DFT results

DFT (PBEsol) predicts that Na2AgPbCl6 (R3) has a N(E) within ~0.4 eV of EF of 0.268 states/eV per atom. DFT (PBEsol) gives the (11-20) surface of CdGaSbSe (R3m) (6.5 Å film) a γ_surf of 0.44 J/m². r2SCAN meta-GGA predicts that monoclinic Pd₃Sn₄ (C2/m) has a N(E) within ~0.4 eV of EF of 0.334 states/eV per atom. r2SCAN meta-GGA gives SrAs2SeS3 (P1) a GH of 8.40 GPa, a Young's modulus E in the Hill approximation of 22.17 GPa, an excess enthalpy over a mechanical mixture of P1 SrAs₂S₄ and P1 SrAs₂Se₄ of -2.175 meV atom⁻¹, a Poisson's ratio from the Hill-averaged bulk and shear moduli of 0.320, an isotropic aggregate VP of 3.001 km s⁻¹ and a transverse sound velocity vt of the polycrystalline aggregate of 1.544 km s⁻¹.